Relaxed structures from a DFT study of an Al vacancy near the interface of pseudomorphic Al0.5Ga0.5N on GaN(0001)

They can include metastable forms and reference structures, such as a clean host or a free molecule. Learned potentials proposed many of the starting structures, and made any amorphous part.

A periodic cell (Al39Ga120N160, charge +3), relaxed in r2SCAN:
319
Lattice="12.7344 0 0 0 11.0283 0 0 0 25.6158" pbc="T T T"
N 6.379 7.349 0.648
N 0.017 1.836 0.732
N 3.197 1.835 0.685
N 6.381 1.836 0.731
N 9.561 1.832 0.689
N 1.605 4.593 0.684
N 4.792 4.602 0.708
N 7.971 4.594 0.678
N 11.16 4.593 0.735
N 0.018 7.348 0.685
N 3.21 7.346 0.705
N 9.566 7.348 0.726
N 1.611 10.106 0.728
N 4.79 10.104 0.676
N 7.971 10.106 0.728
N 11.156 10.104 0.687
Ga 7.966 6.428 1.348
Ga 1.611 0.919 1.368
Ga 4.782 0.913 1.357
Ga 7.977 0.922 1.37
Ga 11.152 0.913 1.356
Ga 0.021 3.676 1.37
Ga 3.194 3.674 1.35
Ga 6.385 3.68 1.36
Ga 9.559 3.67 1.355
Ga 1.606 6.428 1.351
Ga 4.8 6.436 1.36
Ga 11.165 6.433 1.367
Ga 0.01 9.184 1.357
Ga 3.203 9.186 1.361
Ga 6.374 9.18 1.35
Ga 9.573 9.189 1.367
N 1.603 0.918 3.31
N 4.781 0.914 3.303
N 7.967 0.918 3.311
N 11.149 0.917 3.303
N 0.012 3.677 3.312
N 3.193 3.676 3.298
N 6.375 3.678 3.303
N 9.555 3.675 3.302
N 1.602 6.432 3.298
N 4.787 6.434 3.301
N 7.962 6.432 3.295
N 11.153 6.434 3.309
N 0.007 9.188 3.303
N 3.195 9.187 3.303
N 6.372 9.184 3.296
N 9.559 9.19 3.308
Ga 0.007 1.836 3.944
Ga 3.192 1.839 3.946
Ga 6.373 1.838 3.943
Ga 9.559 1.838 3.947
Ga 1.602 4.596 3.948
Ga 4.783 4.595 3.944
Ga 7.966 4.596 3.946
Ga 11.149 4.594 3.943
Ga 3.193 7.35 3.945
Ga 9.556 7.35 3.943
Ga 0.01 7.351 3.946
Ga 6.375 7.351 3.949
Ga 1.6 10.107 3.943
Ga 4.784 10.106 3.947
Ga 7.964 10.106 3.944
Ga 11.151 10.109 3.946
N 0.001 1.838 5.896
N 3.186 1.841 5.898
N 6.368 1.841 5.896
N 9.552 1.839 5.897
N 1.596 4.597 5.901
N 4.777 4.598 5.898
N 7.959 4.597 5.899
N 11.143 4.595 5.895
N 0.003 7.351 5.898
N 3.187 7.351 5.899
N 6.367 7.352 5.901
N 9.55 7.351 5.896
N 1.595 10.108 5.896
N 4.777 10.108 5.899
N 7.958 10.108 5.896
N 11.144 10.109 5.896
Ga 1.592 0.92 6.527
Ga 4.777 0.92 6.526
Ga 7.959 0.92 6.527
Ga 11.143 0.919 6.529
Ga -0.001 3.676 6.528
Ga 3.187 3.679 6.533
Ga 6.366 3.678 6.533
Ga 9.552 3.677 6.528
Ga 1.594 6.435 6.534
Ga 4.776 6.434 6.537
Ga 7.959 6.435 6.534
Ga 11.142 6.433 6.527
Ga 0 9.191 6.527
Ga 3.184 9.188 6.533
Ga 6.369 9.189 6.534
Ga 9.551 9.19 6.527
N 1.585 0.921 8.486
N 4.771 0.921 8.483
N 7.954 0.921 8.486
N 11.136 0.921 8.485
N 3.182 3.681 8.495
N 6.358 3.681 8.497
N 9.545 3.679 8.485
N 12.727 3.678 8.488
N 1.589 6.438 8.496
N 4.769 6.435 8.503
N 7.949 6.437 8.495
N 11.135 6.434 8.487
N 3.177 9.187 8.496
N 6.363 9.188 8.495
N 9.546 9.192 8.485
N 12.727 9.192 8.484
Ga 3.178 1.838 9.107
Ga 6.362 1.837 9.111
Ga 9.547 1.842 9.111
Ga 12.725 1.839 9.111
Ga 1.583 4.596 9.109
Ga 4.769 4.599 9.129
Ga 7.957 4.597 9.111
Ga 11.134 4.597 9.115
Ga 3.178 7.352 9.127
Ga 6.36 7.353 9.126
Ga 9.545 7.356 9.112
Ga 12.724 7.357 9.109
Ga 1.58 10.112 9.109
Ga 4.771 10.114 9.107
Ga 7.957 10.112 9.111
Ga 11.136 10.113 9.111
N 3.173 1.84 11.069
N 6.356 1.839 11.076
N 9.543 1.845 11.073
N 12.718 1.84 11.076
N 1.577 4.597 11.073
N 4.763 4.604 11.118
N 7.954 4.599 11.075
N 11.126 4.6 11.082
N 3.174 7.349 11.115
N 6.35 7.353 11.11
N 9.536 7.356 11.077
N 12.717 7.358 11.073
N 1.572 10.112 11.073
N 4.766 10.119 11.068
N 7.952 10.112 11.075
N 11.13 10.113 11.074
Ga 1.576 0.924 11.688
Ga 4.763 0.926 11.699
Ga 7.954 0.923 11.691
Ga 11.127 0.919 11.704
Ga 3.156 3.669 11.69
Ga 6.373 3.672 11.688
Ga 9.539 3.677 11.71
Ga 12.716 3.677 11.691
Ga 1.558 6.43 11.691
Ga 4.765 6.439 11.725
Ga 7.958 6.431 11.701
Ga 11.125 6.438 11.698
Ga 3.17 9.212 11.678
Ga 6.357 9.21 11.694
Ga 9.542 9.192 11.699
Ga 12.715 9.194 11.703
N 3.191 9.237 13.642
N 1.6 0.944 13.651
N 4.73 0.912 13.675
N 7.983 0.944 13.652
N 11.094 0.903 13.68
N 3.12 3.65 13.673
N 0.009 3.699 13.655
N 6.404 3.687 13.66
N 9.501 3.667 13.691
N 1.515 6.415 13.675
N 7.923 6.417 13.679
N 11.143 6.456 13.668
N 6.327 9.202 13.664
N 9.567 9.203 13.665
N 12.683 9.175 13.682
N 4.786 6.458 13.833
Al 3.161 1.827 14.243
Al 9.539 1.845 14.249
Ga 4.761 4.505 14.201
Al 1.562 4.593 14.242
Ga 3.078 7.409 14.194
Al 6.423 7.413 14.212
Al 4.764 10.124 14.244
Ga 6.364 1.823 14.26
Ga 12.712 1.844 14.255
Al 7.953 4.607 14.265
Ga 11.125 4.6 14.264
Ga 9.532 7.356 14.283
Al 12.691 7.361 14.252
Ga 1.559 10.127 14.254
Ga 7.957 10.126 14.267
Al 11.122 10.114 14.252
N 3.132 1.826 16.148
Al 4.753 6.448 16.106
N 6.334 7.378 16.134
N 4.715 10.1 16.135
N 9.507 1.833 16.152
N 0.011 1.863 16.224
N 6.384 1.857 16.231
N 1.542 4.583 16.151
N 4.789 4.6 16.226
N 7.903 4.604 16.19
N 11.156 4.621 16.235
N 12.663 7.336 16.161
N 3.164 7.385 16.216
N 1.597 10.132 16.224
N 7.984 10.137 16.219
N 11.088 10.089 16.158
N 9.519 7.358 16.282
Al 1.571 0.928 16.766
Ga 4.752 0.914 16.781
Al 7.96 0.923 16.782
Ga 11.12 0.918 16.781
Ga 3.148 3.671 16.757
Al 6.363 3.671 16.77
Ga 9.536 3.676 16.783
Al 12.716 3.68 16.781
Ga 1.545 6.429 16.755
Al 11.105 6.435 16.793
Ga 7.865 6.452 16.822
Al 3.173 9.215 16.754
Ga 6.341 9.224 16.847
Al 9.528 9.2 16.792
Ga 12.703 9.195 16.782
N 11.114 0.903 18.749
N 1.599 0.952 18.67
N 8.026 0.966 18.681
N 0.031 3.709 18.684
N 3.132 3.665 18.737
N 6.413 3.665 18.68
N 1.527 6.418 18.736
N 11.123 6.454 18.699
N 3.2 9.242 18.664
N 9.576 9.211 18.698
N 6.326 9.357 18.716
N 4.706 0.934 18.754
N 9.528 3.667 18.754
N 12.689 9.172 18.755
N 7.792 6.418 18.933
Al 3.14 1.806 19.317
Ga 6.39 1.753 19.314
Al 9.567 1.833 19.321
Ga 12.722 1.854 19.326
Al 1.568 4.594 19.331
Ga 11.15 4.601 19.338
Al 12.665 7.36 19.321
Al 4.795 10.119 19.295
Ga 7.937 10.11 19.288
Al 11.129 10.118 19.326
Ga 1.547 10.16 19.321
Ga 4.793 4.24 19.411
Al 7.97 4.48 19.372
Ga 9.564 7.41 19.384
Ga 2.88 7.555 19.393
N 6.547 6.707 19.545
N 6.492 6.89 20.808
N 3.14 1.814 21.208
N 9.552 1.808 21.214
N 7.969 4.502 21.239
N 1.567 4.572 21.214
N 12.729 7.328 21.209
N 3.251 7.365 21.235
N 4.74 10.094 21.206
N 11.125 10.083 21.218
N 6.411 1.834 21.281
N 0.044 1.852 21.285
N 4.809 4.554 21.271
N 11.196 4.611 21.294
N 9.64 7.375 21.316
N 1.64 10.118 21.278
N 8.03 10.137 21.278
Al 4.762 6.368 21.778
Al 1.594 0.912 21.875
Al 8.01 0.947 21.869
Ga 11.16 0.901 21.876
Ga 4.753 0.951 21.872
Ga 3.138 3.641 21.895
Al 6.414 3.636 21.898
Ga 9.603 3.631 21.893
Al 0.014 3.665 21.875
Ga 8.116 6.338 21.877
Ga 1.573 6.401 21.885
Al 11.198 6.424 21.887
Ga 0.003 9.183 21.873
Al 3.203 9.211 21.88
Al 9.589 9.199 21.889
Ga 6.383 9.492 21.917
N 4.859 6.458 23.651
N 3.236 9.202 23.748
N 1.645 0.934 23.757
N 4.754 0.893 23.814
N 8.013 0.937 23.754
N 11.127 0.894 23.823
N 9.541 3.649 23.83
N 0.058 3.693 23.758
N 3.168 3.654 23.822
N 6.421 3.686 23.761
N 1.588 6.411 23.813
N 7.946 6.407 23.787
N 11.207 6.448 23.765
N 6.351 9.165 23.783
N 9.609 9.209 23.766
N 12.72 9.165 23.818
Ga 0.022 1.838 24.411
Al 3.191 1.829 24.42
Ga 6.389 1.828 24.415
Al 9.571 1.83 24.421
Al 1.602 4.587 24.42
Ga 4.804 4.596 24.39
Al 7.978 4.578 24.414
Ga 11.173 4.592 24.417
Ga 3.221 7.35 24.386
Al 6.39 7.34 24.38
Al 0.02 7.351 24.419
Ga 9.59 7.356 24.41
Ga 1.607 10.11 24.409
Al 4.768 10.107 24.418
Ga 8.01 10.118 24.42
Al 11.165 10.107 24.418

A periodic cell (Al39Ga120N160, charge +3), relaxed in r2SCAN:
319
Lattice="12.7344 0 0 0 11.0283 0 0 0 25.6158" pbc="T T T"
N 6.352 7.349 0.646
N 3.171 1.832 0.689
N 6.357 1.836 0.73
N 9.535 1.836 0.684
N 12.722 1.836 0.732
N 1.575 4.59 0.689
N 4.763 4.596 0.721
N 7.943 4.603 0.661
N 11.13 4.595 0.73
N 3.174 7.348 0.721
N 9.529 7.347 0.707
N 12.715 7.349 0.685
N 1.579 10.106 0.732
N 4.765 10.104 0.68
N 7.946 10.107 0.723
N 11.126 10.105 0.682
Ga 9.529 3.675 1.35
Ga 7.935 6.43 1.348
Ga 1.584 0.919 1.37
Ga 4.758 0.914 1.359
Ga 7.953 0.922 1.369
Ga 11.124 0.914 1.356
Ga 3.164 3.67 1.355
Ga 6.362 3.681 1.359
Ga 12.726 3.676 1.37
Ga 1.571 6.427 1.354
Ga 4.769 6.435 1.359
Ga 11.131 6.435 1.363
Ga 3.175 9.189 1.365
Ga 6.349 9.18 1.35
Ga 9.545 9.187 1.362
Ga 12.715 9.185 1.357
N 1.585 0.919 3.311
N 4.767 0.916 3.302
N 7.953 0.917 3.309
N 11.131 0.917 3.302
N 3.175 3.675 3.301
N 6.362 3.678 3.302
N 9.537 3.676 3.297
N 12.726 3.677 3.311
N 1.582 6.432 3.3
N 4.771 6.435 3.301
N 7.946 6.433 3.293
N 11.132 6.435 3.305
N 3.178 9.19 3.306
N 6.358 9.185 3.295
N 9.543 9.188 3.303
N 12.723 9.188 3.303
Ga 3.177 1.838 3.948
Ga 6.359 1.838 3.943
Ga 9.544 1.839 3.947
Ga 12.726 1.837 3.946
Ga 1.585 4.595 3.947
Ga 4.768 4.595 3.942
Ga 7.951 4.596 3.946
Ga 11.132 4.595 3.944
Ga 3.176 7.35 3.943
Ga 6.36 7.351 3.949
Ga 9.54 7.35 3.945
Ga 12.726 7.352 3.947
Ga 1.583 10.108 3.944
Ga 4.769 10.107 3.946
Ga 7.95 10.106 3.943
Ga 11.135 10.108 3.947
N 3.182 1.839 5.898
N 6.364 1.841 5.895
N 9.548 1.841 5.897
N 12.732 1.839 5.897
N 1.59 4.596 5.897
N 4.774 4.597 5.895
N 7.956 4.598 5.898
N 11.138 4.596 5.897
N 3.182 7.352 5.895
N 6.365 7.352 5.899
N 9.546 7.352 5.897
N 12.731 7.352 5.898
N 1.589 10.109 5.895
N 4.774 10.109 5.897
N 7.956 10.109 5.896
N 11.139 10.109 5.898
Ga 1.59 0.919 6.53
Ga 4.773 0.92 6.529
Ga 7.956 0.92 6.528
Ga 11.14 0.92 6.529
Ga 3.182 3.677 6.53
Ga 6.365 3.678 6.532
Ga 9.547 3.678 6.532
Ga 12.732 3.677 6.53
Ga 1.59 6.434 6.529
Ga 4.773 6.434 6.532
Ga 7.957 6.434 6.534
Ga 11.139 6.434 6.532
Ga 3.181 9.19 6.529
Ga 6.365 9.19 6.532
Ga 9.548 9.19 6.531
Ga 12.733 9.191 6.529
N 1.595 0.921 8.489
N 4.777 0.922 8.486
N 7.96 0.922 8.487
N 11.146 0.922 8.485
N 0.004 3.679 8.489
N 3.187 3.679 8.487
N 6.37 3.68 8.493
N 9.551 3.68 8.492
N 1.596 6.435 8.486
N 4.779 6.436 8.493
N 7.962 6.435 8.495
N 11.145 6.437 8.494
N 0.004 9.192 8.486
N 3.186 9.191 8.487
N 6.369 9.191 8.491
N 9.553 9.19 8.493
Ga 0.004 1.84 9.113
Ga 3.187 1.842 9.113
Ga 6.368 1.839 9.113
Ga 9.555 1.839 9.109
Ga 1.597 4.599 9.114
Ga 4.776 4.596 9.116
Ga 7.962 4.598 9.119
Ga 11.147 4.596 9.113
Ga 0.008 7.356 9.112
Ga 3.185 7.355 9.114
Ga 6.371 7.355 9.118
Ga 9.553 7.353 9.119
Ga 1.595 10.111 9.115
Ga 4.776 10.113 9.111
Ga 7.96 10.113 9.111
Ga 11.15 10.113 9.109
N 0.008 1.84 11.078
N 3.192 1.845 11.075
N 6.37 1.84 11.079
N 9.561 1.842 11.072
N 1.604 4.602 11.079
N 4.779 4.598 11.083
N 7.966 4.601 11.096
N 11.151 4.596 11.081
N 0.017 7.357 11.076
N 3.191 7.354 11.08
N 6.379 7.356 11.092
N 9.556 7.352 11.098
N 1.6 10.11 11.081
N 4.78 10.114 11.073
N 7.964 10.115 11.076
N 11.157 10.114 11.071
Ga 1.603 0.922 11.694
Ga 4.777 0.921 11.703
Ga 7.967 0.927 11.69
Ga 11.152 0.923 11.699
Ga 0.015 3.679 11.692
Ga 3.189 3.678 11.71
Ga 6.366 3.675 11.694
Ga 9.564 3.673 11.696
Ga 1.605 6.437 11.71
Ga 4.778 6.435 11.693
Ga 7.964 6.437 11.707
Ga 11.165 6.434 11.684
Ga 0.011 9.193 11.704
Ga 3.192 9.191 11.7
Ga 6.371 9.204 11.696
Ga 9.563 9.206 11.681
N 9.6 9.228 13.65
N 1.637 0.94 13.657
N 4.751 0.906 13.678
N 8.001 0.946 13.653
N 11.128 0.908 13.677
N 0.048 3.701 13.657
N 3.169 3.667 13.693
N 6.397 3.693 13.668
N 9.538 3.658 13.681
N 1.587 6.422 13.696
N 4.815 6.454 13.662
N 11.206 6.453 13.658
N 3.228 9.202 13.666
N 6.345 9.192 13.671
N 12.72 9.175 13.682
N 7.942 6.423 13.755
Al 3.195 1.843 14.249
Al 9.567 1.834 14.24
Al 7.97 4.557 14.21
Ga 11.165 4.594 14.25
Al 6.342 7.393 14.215
Ga 9.614 7.387 14.196
Al 11.169 10.122 14.241
Ga 0.019 1.843 14.253
Ga 6.372 1.829 14.257
Al 1.607 4.601 14.252
Ga 4.782 4.607 14.274
Al 0.033 7.362 14.25
Ga 3.206 7.355 14.284
Ga 1.61 10.114 14.261
Al 4.781 10.119 14.252
Ga 7.969 10.123 14.254
N 9.534 1.827 16.148
N 4.747 10.094 16.144
N 11.134 10.096 16.147
N 3.16 1.829 16.153
N 0.045 1.863 16.223
N 6.404 1.854 16.23
N 1.572 4.584 16.159
N 7.937 4.566 16.166
N 11.185 4.618 16.229
N 12.732 7.336 16.161
N 6.348 7.37 16.153
N 9.615 7.384 16.235
N 1.641 10.124 16.233
N 8.016 10.139 16.212
N 4.823 4.637 16.272
Ga 7.973 6.453 16.325
N 3.272 7.356 16.288
Al 1.606 0.922 16.776
Ga 4.766 0.908 16.783
Al 7.977 0.926 16.777
Ga 11.158 0.923 16.766
Al 0.021 3.68 16.779
Ga 3.179 3.673 16.777
Al 6.364 3.662 16.773
Ga 9.577 3.665 16.763
Ga 1.62 6.429 16.79
Al 11.184 6.432 16.76
Al 4.856 6.452 16.825
Ga 0.015 9.194 16.782
Al 3.211 9.198 16.792
Ga 6.377 9.234 16.847
Al 9.57 9.227 16.756
N 1.618 0.937 18.678
N 11.139 0.916 18.738
N 8.026 0.974 18.681
N 6.372 3.649 18.679
N 0.036 3.709 18.683
N 9.542 3.657 18.74
N 11.211 6.448 18.671
N 3.226 9.205 18.697
N 9.61 9.259 18.665
N 6.339 9.36 18.718
N 4.701 0.919 18.753
N 3.133 3.658 18.751
N 1.609 6.415 18.764
N 12.711 9.17 18.756
N 4.948 6.455 18.859
Ga 6.35 1.743 19.312
Al 3.151 1.826 19.32
Al 9.587 1.801 19.316
Ga 0.023 1.854 19.325
Al 1.583 4.596 19.333
Ga 11.169 4.592 19.338
Al 0.064 7.36 19.321
Ga 1.607 10.121 19.327
Al 4.787 10.112 19.297
Ga 7.933 10.119 19.292
Al 11.186 10.158 19.318
Al 7.935 4.196 19.421
Ga 4.752 4.462 19.376
Ga 3.184 7.401 19.382
Ga 9.892 7.571 19.398
N 6.167 6.728 19.527
N 6.153 6.891 20.794
N 3.113 1.8 21.213
N 9.523 1.821 21.206
N 7.911 4.526 21.21
N 1.531 4.569 21.221
N 12.664 7.328 21.205
N 9.547 7.368 21.244
N 4.707 10.085 21.211
N 11.092 10.082 21.206
N 6.386 1.836 21.279
N 0.019 1.852 21.285
N 4.754 4.533 21.303
N 11.16 4.611 21.286
N 3.151 7.369 21.314
N 1.606 10.119 21.288
N 7.997 10.143 21.274
Ga 7.955 6.376 21.784
Al 1.569 0.905 21.876
Ga 4.721 0.942 21.874
Ga 11.137 0.908 21.876
Al 7.977 0.955 21.867
Ga 3.105 3.625 21.894
Al 6.327 3.637 21.899
Ga 9.573 3.645 21.896
Al 12.726 3.665 21.876
Al 4.605 6.334 21.862
Ga 1.524 6.412 21.888
Al 11.15 6.413 21.883
Al 3.154 9.191 21.889
Al 9.544 9.221 21.882
Ga 12.714 9.183 21.872
Ga 6.342 9.489 21.917
N 4.795 6.447 23.71
N 7.883 6.418 23.719
N 9.573 9.205 23.749
N 1.61 0.934 23.76
N 4.724 0.894 23.817
N 7.983 0.936 23.75
N 11.092 0.894 23.819
N 3.125 3.648 23.83
N 0.015 3.693 23.759
N 6.385 3.685 23.76
N 9.499 3.655 23.821
N 1.531 6.407 23.827
N 11.152 6.452 23.751
N 3.199 9.208 23.764
N 6.316 9.165 23.782
N 12.682 9.165 23.816
Al 3.157 1.828 24.423
Ga 6.359 1.828 24.416
Al 9.537 1.831 24.419
Ga 12.725 1.837 24.412
Al 1.564 4.587 24.424
Ga 4.759 4.584 24.408
Al 7.934 4.589 24.394
Ga 11.137 4.594 24.416
Al 6.337 7.34 24.379
Ga 3.162 7.355 24.404
Ga 9.532 7.352 24.39
Al 12.709 7.351 24.419
Ga 1.573 10.111 24.413
Al 4.732 10.109 24.422
Ga 7.973 10.117 24.417
Al 11.132 10.105 24.415

A periodic cell (Al39Ga120N160, charge +4, net moment 1 μB), relaxed in r2SCAN:
319
Lattice="12.7344 0 0 0 11.0283 0 0 0 25.6158" pbc="T T T"
N 6.38 7.349 0.649
N 0.017 1.836 0.732
N 3.198 1.835 0.686
N 6.381 1.836 0.731
N 9.561 1.833 0.689
N 1.605 4.593 0.685
N 4.793 4.603 0.708
N 7.971 4.595 0.678
N 11.16 4.592 0.735
N 0.018 7.348 0.686
N 3.211 7.346 0.706
N 9.566 7.348 0.726
N 1.611 10.106 0.729
N 4.79 10.104 0.679
N 7.972 10.106 0.731
N 11.157 10.104 0.688
Ga 3.194 3.674 1.347
Ga 1.606 6.428 1.348
Ga 7.966 6.428 1.346
Ga 6.375 9.18 1.349
Ga 1.611 0.92 1.365
Ga 4.783 0.914 1.355
Ga 7.978 0.922 1.369
Ga 11.152 0.913 1.353
Ga 0.021 3.676 1.366
Ga 6.385 3.681 1.357
Ga 9.56 3.671 1.352
Ga 4.8 6.436 1.357
Ga 11.165 6.433 1.364
Ga 0.01 9.184 1.354
Ga 3.203 9.186 1.359
Ga 9.574 9.189 1.365
N 1.602 0.919 3.309
N 4.781 0.915 3.303
N 7.966 0.918 3.311
N 11.148 0.917 3.302
N 0.011 3.677 3.311
N 3.192 3.676 3.297
N 6.374 3.678 3.303
N 9.554 3.675 3.301
N 1.602 6.433 3.298
N 4.787 6.434 3.301
N 7.961 6.432 3.295
N 11.152 6.435 3.308
N 0.007 9.188 3.303
N 3.194 9.187 3.304
N 6.372 9.184 3.296
N 9.559 9.19 3.308
Ga 0.005 1.837 3.943
Ga 3.19 1.84 3.946
Ga 6.371 1.839 3.943
Ga 9.557 1.838 3.946
Ga 1.601 4.596 3.946
Ga 4.781 4.596 3.943
Ga 7.964 4.596 3.945
Ga 11.147 4.594 3.942
Ga 3.191 7.35 3.944
Ga 9.554 7.35 3.942
Ga 0.009 7.351 3.945
Ga 6.374 7.351 3.949
Ga 1.598 10.107 3.942
Ga 4.782 10.106 3.946
Ga 7.962 10.106 3.943
Ga 11.149 10.109 3.945
N 0.001 1.838 5.894
N 3.186 1.841 5.897
N 6.368 1.841 5.895
N 9.552 1.839 5.896
N 1.596 4.597 5.899
N 4.777 4.598 5.897
N 7.959 4.597 5.898
N 11.143 4.595 5.893
N 0.004 7.351 5.897
N 3.187 7.351 5.898
N 6.367 7.351 5.9
N 9.55 7.351 5.894
N 1.596 10.108 5.895
N 4.778 10.107 5.899
N 7.958 10.108 5.895
N 11.144 10.109 5.895
Ga 1.594 0.919 6.529
Ga 4.779 0.92 6.529
Ga 7.962 0.919 6.53
Ga 11.145 0.919 6.531
Ga 0.002 3.676 6.53
Ga 3.189 3.678 6.536
Ga 6.368 3.678 6.536
Ga 9.554 3.676 6.53
Ga 1.596 6.435 6.536
Ga 4.778 6.433 6.54
Ga 7.961 6.434 6.537
Ga 11.145 6.432 6.53
Ga 0.002 9.19 6.53
Ga 3.186 9.188 6.536
Ga 6.371 9.188 6.537
Ga 9.553 9.19 6.53
N 1.585 0.921 8.484
N 4.771 0.921 8.482
N 7.954 0.921 8.486
N 11.136 0.92 8.484
N 3.182 3.681 8.494
N 6.358 3.68 8.496
N 9.545 3.679 8.484
N 12.727 3.678 8.486
N 1.589 6.438 8.495
N 4.769 6.435 8.503
N 7.949 6.437 8.494
N 11.135 6.434 8.485
N 3.177 9.187 8.496
N 6.363 9.187 8.494
N 9.546 9.191 8.485
N 12.727 9.192 8.483
Ga 3.177 1.838 9.11
Ga 6.36 1.837 9.114
Ga 9.546 1.842 9.114
Ga 12.724 1.839 9.115
Ga 1.582 4.596 9.112
Ga 4.768 4.599 9.132
Ga 7.956 4.597 9.115
Ga 11.133 4.597 9.118
Ga 3.177 7.351 9.131
Ga 6.359 7.353 9.13
Ga 9.544 7.355 9.116
Ga 12.723 7.356 9.113
Ga 1.579 10.112 9.112
Ga 4.77 10.114 9.111
Ga 7.955 10.111 9.115
Ga 11.135 10.112 9.115
N 3.173 1.839 11.068
N 6.356 1.838 11.076
N 9.543 1.845 11.073
N 12.717 1.84 11.075
N 1.577 4.597 11.072
N 4.763 4.604 11.118
N 7.954 4.598 11.074
N 11.126 4.599 11.081
N 3.174 7.349 11.115
N 6.35 7.352 11.111
N 9.536 7.355 11.076
N 12.717 7.358 11.072
N 1.571 10.112 11.073
N 4.766 10.118 11.069
N 7.951 10.111 11.075
N 11.13 10.112 11.073
Ga 1.575 0.923 11.69
Ga 4.763 0.926 11.701
Ga 7.955 0.923 11.692
Ga 11.128 0.919 11.706
Ga 3.156 3.669 11.692
Ga 6.373 3.671 11.69
Ga 9.54 3.677 11.712
Ga 12.716 3.676 11.694
Ga 1.558 6.429 11.693
Ga 4.765 6.438 11.727
Ga 7.958 6.429 11.703
Ga 11.125 6.438 11.7
Ga 3.169 9.212 11.68
Ga 6.357 9.21 11.696
Ga 9.542 9.191 11.7
Ga 12.716 9.193 11.706
N 3.191 9.237 13.643
N 1.599 0.944 13.651
N 4.73 0.912 13.675
N 7.983 0.943 13.652
N 11.094 0.902 13.68
N 3.12 3.649 13.672
N 0.009 3.698 13.655
N 6.404 3.686 13.659
N 9.502 3.666 13.69
N 1.515 6.414 13.674
N 7.924 6.416 13.68
N 11.143 6.455 13.667
N 6.327 9.201 13.666
N 9.568 9.202 13.665
N 12.683 9.174 13.682
N 4.786 6.457 13.835
Al 3.16 1.826 14.243
Al 9.541 1.844 14.25
Ga 4.761 4.503 14.201
Al 1.561 4.593 14.243
Ga 3.076 7.409 14.194
Al 6.423 7.411 14.208
Al 4.762 10.124 14.241
Ga 6.364 1.822 14.259
Ga 12.712 1.843 14.257
Al 7.953 4.604 14.264
Ga 11.126 4.599 14.264
Ga 9.533 7.355 14.282
Al 12.691 7.36 14.253
Ga 1.558 10.127 14.255
Ga 7.96 10.126 14.263
Al 11.123 10.114 14.253
N 3.132 1.825 16.149
Al 4.75 6.445 16.102
N 6.335 7.376 16.136
N 4.716 10.099 16.136
N 9.506 1.831 16.152
N 0.011 1.862 16.224
N 6.384 1.856 16.23
N 1.542 4.582 16.151
N 4.789 4.599 16.226
N 7.903 4.602 16.189
N 11.156 4.619 16.235
N 12.663 7.335 16.161
N 3.164 7.385 16.216
N 1.598 10.131 16.224
N 7.984 10.136 16.219
N 11.088 10.088 16.158
N 9.52 7.357 16.281
Al 1.571 0.927 16.767
Ga 4.75 0.918 16.777
Al 7.96 0.924 16.778
Ga 11.121 0.918 16.781
Ga 3.147 3.671 16.756
Al 6.363 3.671 16.769
Ga 9.538 3.675 16.781
Al 12.716 3.679 16.781
Ga 1.544 6.428 16.755
Ga 7.871 6.448 16.814
Al 11.107 6.433 16.793
Al 3.17 9.213 16.753
Ga 6.342 9.22 16.811
Al 9.532 9.198 16.791
Ga 12.703 9.193 16.781
N 1.6 0.95 18.671
N 11.113 0.901 18.75
N 8.023 0.964 18.681
N 0.031 3.708 18.684
N 3.132 3.663 18.737
N 6.413 3.665 18.68
N 1.526 6.415 18.736
N 11.123 6.452 18.698
N 3.202 9.237 18.665
N 9.577 9.209 18.698
N 6.33 9.411 18.692
N 4.708 0.933 18.753
N 9.527 3.665 18.753
N 12.69 9.169 18.755
N 7.792 6.422 18.929
Al 3.137 1.807 19.317
Ga 6.39 1.758 19.317
Al 9.57 1.834 19.322
Ga 12.723 1.853 19.326
Al 1.567 4.593 19.331
Ga 11.151 4.599 19.338
Al 12.665 7.358 19.322
Al 4.769 10.132 19.305
Ga 7.965 10.123 19.299
Al 11.133 10.118 19.327
Ga 1.544 10.159 19.323
Ga 4.791 4.24 19.411
Al 7.971 4.477 19.372
Ga 9.572 7.407 19.387
Ga 2.874 7.551 19.395
N 6.554 6.704 19.539
N 6.493 6.896 20.798
N 3.141 1.814 21.208
N 9.551 1.808 21.214
N 7.967 4.505 21.237
N 1.567 4.571 21.214
N 12.729 7.328 21.21
N 3.249 7.365 21.236
N 4.741 10.091 21.206
N 11.125 10.083 21.219
N 6.411 1.835 21.282
N 0.044 1.851 21.286
N 4.81 4.556 21.27
N 11.195 4.611 21.295
N 9.64 7.376 21.317
N 1.64 10.118 21.278
N 8.029 10.137 21.279
Al 4.757 6.368 21.779
Al 1.593 0.913 21.875
Ga 11.16 0.902 21.876
Ga 4.753 0.955 21.874
Al 8.01 0.951 21.871
Ga 3.137 3.642 21.895
Al 6.413 3.639 21.898
Ga 9.604 3.632 21.892
Al 0.014 3.665 21.875
Ga 8.118 6.339 21.877
Ga 1.571 6.399 21.886
Al 11.199 6.424 21.888
Ga 0.003 9.182 21.874
Al 3.2 9.21 21.883
Al 9.592 9.198 21.892
Ga 6.382 9.5 21.928
N 4.859 6.459 23.651
N 1.645 0.934 23.758
N 4.754 0.893 23.815
N 8.012 0.937 23.756
N 11.127 0.895 23.824
N 9.54 3.65 23.83
N 0.058 3.693 23.759
N 3.168 3.655 23.823
N 6.42 3.686 23.762
N 1.588 6.411 23.814
N 7.945 6.408 23.787
N 11.206 6.449 23.767
N 3.236 9.203 23.75
N 6.351 9.167 23.788
N 9.608 9.21 23.768
N 12.72 9.165 23.819
Ga 0.022 1.838 24.408
Al 3.191 1.83 24.419
Ga 6.389 1.829 24.415
Al 9.572 1.831 24.42
Al 1.602 4.588 24.418
Ga 4.803 4.596 24.389
Al 7.978 4.579 24.413
Ga 11.173 4.592 24.415
Ga 3.22 7.35 24.385
Al 6.389 7.34 24.379
Al 0.02 7.351 24.418
Ga 9.59 7.356 24.409
Ga 1.606 10.11 24.408
Al 4.767 10.109 24.42
Ga 8.012 10.119 24.422
Al 11.165 10.108 24.417
